Calculated properties

SevenNet-0 (machine-learned potential) run on NiPt2CoSi2 (space group R3m, rhombohedral) (remark: doubtful: it relaxed to a cell whose proportions differ from the given one's by over 8%) finished: C44 = 9.27 GPa, Voigt-Reuss-Hill Poisson ratio ν_VRH = 0.439, longitudinal wave velocity of the polycrystalline aggregate = 4.209 km/s, vt (polycrystal) = 1.383 km/s, Debye temperature (elastic) = 194.9 K